DFT results

Stillinger-Weber (force field) run on rhombohedral Hg5S3Se2 in R3m, no. 160 finished: C44 = 19.67 GPa
PET-OMat-S (machine-learned potential) run on rhombohedral Ta6Ti in R-3, no. 148 finished: C44 = 29.29 GPa
Stillinger-Weber (force field) run on trigonal Zn2Cd4S5Te in P3m1, no. 156 finished: C44 = 32.81 GPa
r2SCAN meta-GGA run on CaF2-type CoSi2 finished: C44 = 98.39 GPa, VRH Poisson's ratio = 0.330, v_L (polycrystal) = 7.678 km/s, transverse elastic wave velocity in the polycrystal = 3.868 km/s, Debye temperature (elastic) = 554.5 K [experiment: C44 = 84 GPa (single crystal, 298 K, ultrasonic), Debye temperature = 520 K (calorimetric, low-temperature specific heat)]
GFN1-xTB (tight binding) run on trigonal Al3Ga3P5Sb in P3m1, no. 156 finished: C44 = 26.19 GPa
PET-OMat-S (machine-learned potential) run on rhombohedral AlGaN2 in R-3m, no. 166 finished: C44 = 127.1 GPa, VRH Poisson's ratio = 0.207, v_L (polycrystal) = 8.587 km/s, transverse elastic wave velocity in the polycrystal = 5.217 km/s, Debye temperature (elastic) = 822.8 K
PET-MAD-S 1.6 (machine-learned potential) run on hexagonal In2TlNaC2 in P-6m2, no. 187 finished: C44 = 11.33 GPa
PET-MAD-S 1.6+D3(BJ) (machine-learned potential) run on hexagonal In2SeS in P-6m2, no. 187 finished: C44 = 9.60 GPa, VRH Poisson's ratio = 0.278